Simulation summary

[HSE06] ordered Hf0.5Zr0.5O2 (Pc), complex formed by a substitutional La impurity at the Zr site and a substitutional La impurity at the Hf site, polar orthorhombic phase, Hf and Zr in alternate (001) planes, charge -1, spin 1/2, about C1 symmetry, nucleus: O with 1 Hf at 1.99 Å, 1 Zr at 2.15 Å, 1 O at 2.26 Å and 1 La at 2.57 Å, 2.26 Å from the atom with the most spin (remark: this charge is never the stable one; the defect's images may have set the spin's place): oxygen-17 hyperfine interaction tensor eigenvalue closest to zero = 16.9 MHz, oxygen-17 hyperfine interaction tensor eigenvalue with the middle absolute value = 18.4 MHz, ¹⁷O principal hyperfine coupling constant (largest in magnitude) = -178 MHz, core-polarisation term of the isotropic ¹⁷O HFCC = 56.1 MHz
[PBEsol + non-self-consistent spin-orbit coupling on rescaled r2SCAN geometries] Al3Ir (P63/mmc), free-standing 0.79 nm diameter [10-10] nanowire, 24 atoms per repeat, as Al18Ir6, 300 K, current along the wire (remark: not checked against measurements): conductance in the ballistic limit = 3.23 G₀, ballistic conductance normalised to cross-sectional area = 0.506 ×10¹⁵ S/m², specific ballistic conductance (G/A) divided by its bulk value = 1.94, conductivity ratio σ/σ_bulk assuming equal, constant relaxation times = 1.19